r²SCAN+rVV10 gives a substitutional Ta impurity at the Mo site (next to 2 Mo, 2 S, 3 Se and 1 Te) in a sheet of Mo2Se2TeS (1 in every 12 substituted) a substitution energy of -0.6 eV.